First-principles data

OsCrCeO6 (P312) by r2SCANh -> maximum on-site magnetic moment 2.38 μ_B, spontaneous magnetization 0.00 T, energy of the lowest non-ferromagnetic order relative to the ferromagnetic state -31 meV per magnetic atom